First-principles data

We ran transition-state theory on r2SCAN+rVV10 on the reaction O-H* + Ti(NMe2)4 → O-Ti(NMe2)3* + HNMe2 (Ti(NMe2)4 = tetrakis(dimethylamido)titanium) at a full inhibitor layer of acetic acid (bound by AcOH + OH* → C2H3O2* + H2O; 3.4 per nm²), less one molecule per cell, on amorphous SiO2 with 4.1 OH/nm² (1.45 nm² surface unit cell, gas-phase pressure of 10 Pa) (remark: not checked against measurements; one patch of a glass that a learned potential made; the separated products may be too high; the slab has a lower form; with estimated vibrations) and found that its Arrhenius activation energy for product desorption into the gas phase at 250 °C is 0.63 eV, its log10 of the prefactor of desorption of the gaseous product in s⁻¹ at 250 °C is 18.7 and its common logarithm of k_des in s⁻¹ for the volatile product at 250 °C is 12.7.